## gas-phase reaction RuCp2 + Si(OH)3(Si(OH)3) → Ru(Si(OH)3)Cp + Si(OH)3(cyclo[CHCHCHCHCH]), second reactant: a molecular model of an oxygen vacancy, which is an Si-Si bond; surface modeled: silica
ωB97X-D3(BJ) results
Si–C internuclear separation for the new bond in the second-listed product: 1.88 Å
MBO of the newly formed Si–C bond in product 2: 0.95
q(Si) (Hirshfeld, second product): 0.52 e

## In2O3 with an amorphous structure, O atom (bonded to 4 In; 3.82 Å from the defect) at an O vacancy (charge 0; the missing O was bonded to 3 In; nearest metals In at 1.9 Å, In at 2.4 Å, In at 3.1 Å, In at 3.7 Å and In at 3.8 Å)
LAK on r²SCAN geometries results
remark: such values missed their lab check; a learned potential made the glass; the structure isn't a minimum in HSE06; it may ionize in a larger cell; includes a lasting rearrangement of the glass; the sign means little, as η is near 1
NQCC C_Q for ¹⁷O: 2.59 MHz

## AlH2Cl(a) → AlH2(a) + Cl(a) on the Ru(0001) facet
rev-vdW-DF2 results
remark: the saddle is mainly another motion than the bond's breaking
TS Al···Cl distance (bond cleavage): 2.36 Å
abs(ν_imag) at the TS, rigid slab: 30 cm⁻¹
Bader charge on the adsorbate in the transition state (net): 0.28 e
ZPE difference between transition state and initial state: -0.01 eV

## wurtzite GaN, complex formed by a F interstitial and a H interstitial (F_i–H_i), charge +1, spin 1/2, about C1 symmetry, nucleus: H with 1 N at 1.02 Å, part of the defect, 1.02 Å from the atom with the most spin
HSE06 results
remark: a lower, rearranged state exists
A_iso(¹H): -51.7 MHz
¹H anisotropic hyperfine constant b (A∥ = a + 2b): 27.9 MHz
spin-up minus spin-down electron count in the atom's Voronoi cell: 0.047 electrons
site-projected net spin of s character (PAW sphere): -0.012 electrons
p-projected spin magnetization within the atom's PAW sphere: 0.008 electrons

## gaseous Ta(NEtMe), name: (ethylmethylamido)tantalum
ωB97M-V//ωB97X-D3(BJ) results
remark: a ground state's spin is unsure; not a one-electron transition, so may not be a spectrum's first strong band
ΔE_relax (cation, neutral geometry → rearranged cation geometry): -0.18 eV

## Mg replacing Al at the (112)[1-10] STGB in θ-CuAl2, one segregated atom for every 0.83 nm² of boundary
RPBE results
remark: not checked against measurements
segregation energy at the most stable site, relative to a substitutional site in bulk CuAl2 (negative = favorable segregation): -0.36 eV

## bare (110) surface of rutile TiO2, etch step CF3I(g) → CF3 (on 1 O and 1 Ti) + I (on 1 Ti) (CF3I breaking its C-I bond), 1.15 nm² slab cell
rev-vdW-DF2//r²SCAN+rVV10 results
remark: not checked against measurements; sensitive to the slab's thickness
barrier height measured from the adsorbed state: 1.92 eV
energy of the transition state relative to the isolated reactants: 1.41 eV
reverse barrier: 3.11 eV
overall activation energy, taken as the largest climb from any state to a later one: 1.92 eV

## electron-attachment-induced cleavage of vapor-phase SiHCl2 into neutral SiHCl and the atomic chlorine anion
ωB97M-V//ωB97X-D3(BJ) results
remark: not checked against measurements
0 K thermochemical threshold energy: -0.34 eV

## aqueous cleavage of the Si-O bond of Si(OH)3-OH by HF with H3PO4, reactants plus 3 explicit H2O, preformed etchant complex conc. 1 M, associative mechanism
LC-ωPBE-D3(BJ)/SMD//B3LYP-D4 results
remark: this method missed its lab check; in ωB97M-V/SMD it lies below a neighboring minimum, so is no barrier from that side
G(TS2) − G(separated reactants) for H transfer at 25 °C: 25.9 kJ mol⁻¹

## one Cu adatom on the Co(0001) surface biaxially compressed by 1.5%
RPBE results
minimum adatom–Co distance in the ground-state adsorption geometry: 2.43 Å
height h at the preferred adsorption site, above the top atom of the clean surface: 1.96 Å
Bader charge at the most stable site: 0.02 e
absolute Hirshfeld spin moment of the adatom at its most stable site: 0.09 μB
energy in the hcp hollow less that in the fcc hollow: -0.016 eV

## Al2O3 (amorphous, 7.2 surface OH per nm²), surface Al atom (bonded to 5 O, and to N of the adsorbate; 1.9 Å below the adsorbate-free surface's top heavy atom) beside intact adsorbed benzotriazole, adsorbed at a surface density of 0.90 × 10¹⁴ per cm²
r²SCAN ΔSCF on r²SCAN+rVV10 geometries results
remark: its lab check passed, but had no case like this; one small patch, and a learned potential made the glass; the surface is metastable, as it has a lower form; its calibration, in a metal, may not carry over
Al 2p3/2 binding energy (referenced to the vacuum level of the adsorbate-free surface, calibrated to one measured line): 79.73 eV

## surface reaction RhH(PF3)3_ads → RhH(PF3)2_ads + PF3_ads at the Al/Rh-terminated (110) surface of RhAl
harmonic transition-state theory on optB88-vdW//rev-vdW-DF2 results
remark: the same calculation in rev-vdW-DF2 missed its lab check on barriers
log10(k_1/s⁻¹), forward step, T = 200 °C: 5.7
log10(k_1/s⁻¹), forward step, T = 300 °C: 7.0
log10(k_1/s⁻¹), forward step, T = 400 °C: 7.9
log10 of the reverse rate constant in s⁻¹ at 300 °C, per site at unit coverages: 1.1